Calculated properties

RhCo<sub>2</sub>Pt<sub>2</sub>Al<sub>5</sub> (P4/mmm, No. 123) / MACE-MPA-0 (machine-learned potential) / bulk modulus B<sub>0</sub>: 201 GPa
Co<sub>3</sub>Pt<sub>5</sub> (P4/mmm, No. 123) / EAM (force field) / bulk modulus B<sub>0</sub>: 252 GPa
rocksalt HfN (Fm-3m, No. 225) / DFT-r2SCAN / bulk modulus B<sub>0</sub>: 284 GPa [expt.: bulk modulus = 306 GPa (rock salt)]
Mg<sub>4</sub>Ta<sub>2</sub>O<sub>9</sub> (P-3, No. 147) / MACE-MPA-0 (machine-learned potential) (remark: doubtful) / bulk modulus B<sub>0</sub>: 113 GPa
Mg<sub>3</sub>Ru<sub>2</sub>In<sub>2</sub> (R-3m, No. 166) / DFT-PBEsol / bulk modulus B<sub>0</sub>: 90 GPa
Ni<sub>2</sub>CuAl (Pmmn, No. 59) / PET-OMat-S (machine-learned potential) / bulk modulus B<sub>0</sub>: 167 GPa
Cs2ScBr5 (P4/mmm) / DFT-HSE06 / bulk modulus B<sub>0</sub>: 9 GPa
Ba<sub>2</sub>LiAg<sub>3</sub>Sn<sub>4</sub> (P-4m2, No. 115) / PET-OMat-S (machine-learned potential) / bulk modulus B<sub>0</sub>: 43 GPa